{"formula": "Mg3HgTe4", "sg": "I-42m", "case": "temperature: 600, bands: hse06, carriers: holes, doping: 19", "xc": "phonons at Γ and the response to a field (r2SCAN+rVV10)", "total (electronic + ionic) dielectric constant passed to AMSET": 9.7, "effective polar phonon energy [meV]": 17}
{"formula": "Ba2InO3I", "sg": "P4/nmm", "case": "temperature: 600, bands: hse06, carriers: holes, doping: 19", "xc": "phonons at Γ and the response to a field (r2SCAN)", "total (electronic + ionic) dielectric constant passed to AMSET": 17.9, "effective polar phonon energy [meV]": 32}